{"formula": "P42/nmc HfO2(100)/P4/nmm SnO(001) heterointerface", "xc": "r2SCAN+rVV10 with HSE06 band edges", "valence band discontinuity ΔEv (positive if higher in HfO2) [eV]": -2.97, "conduction band discontinuity ΔEc (positive if higher in HfO2) [eV]": 3.09}